Computed values

1. ScTeSe (space group Cmcm): r²SCAN+rVV10 calculated band-gap energy 0.00 eV
2. Na$_{2}$CuP (space group Cmcm): r²SCAN+rVV10 ΔE$_{f}$ -0.45 eV per atom
3. Sc$_{3}$BO$_{6}$ (space group Pnma): r²SCAN+rVV10 magnetic moment 0.00 μB/atom
4. Mn$_{5}$Ga$_{2}$Si (space group I4/mmm): r2SCAN meta-GGA modulus of rigidity (G) 84 GPa, elastic modulus (E) 207 GPa
5. cubic tantalum nitride: r²SCAN+rVV10 modulus of rigidity (G) 120 GPa, elastic modulus (E) 325 GPa; vs lab value: TaN (hcp): Young's modulus 575.6 GPa
6. Ca2Ti3O8 (space group C2/m): r²SCANh (remark: without LO-TO splitting) maximum zone-center phonon frequency (no LO-TO splitting) 710 cm^-1
7. YHfF7 (space group P21): r²SCAN0, of the electrons alone, at long wavelengths birefringence 0.010, refractive index 1.439
8. SrLaNiRuO$_{6}$ (space group Pc): r2SCAN meta-GGA ΔE$_{f}$ -2.32 eV per atom
9. BaLa$_{2}$O$_{2}$ (space group I4/mmm), spin polarisation off: r2SCAN meta-GGA ΔE$_{f}$ -2.42 eV per atom
10. ScB$_{3}$O$_{6}$ (space group Ibam), (031) face: r2SCAN meta-GGA surface energy γ 0.75 J m-2
11. Al2GeS (space group I-42d): strained cells' stresses (r²SCAN+rVV10) P-wave modulus M as provided to AMSET 121 GPa
12. Cr$_{3}$SiB$_{4}$ (space group Pmmm), wavelength: 633, thickness: 10: DFT (PBEsol) mean absorption cross section per unit volume of a small sphere in water at wavelengths from 400 to 700 nm 14.8 μm² per μm³, mean absorption cross section per unit volume of a small sphere in water at wavelengths from 700 to 1350 nm 3.5 μm² per μm³, average interband ε$_{2}$ from 800 to 2500 nm 32.7